Calculated properties

clean (110)-oriented RuAl surface, surface Ru atom (bonded to 6 Al and 4 Ru, and to C and Al of the adsorbate; 0.2 Å above the adsorbate-free surface's top heavy atom) beside reacted AlMe2Cl (split into C2H6Al (on Ru) and Cl (on Al and Ru)), coverage 1.00 per nm² by RPBE ΔSCF on r2SCAN+rVV10 geometries (remark: its lab check passed, but had no case like this; other products may be lower) => Ru 3d5/2 binding energy shift relative to the substrate peak 0.22 eV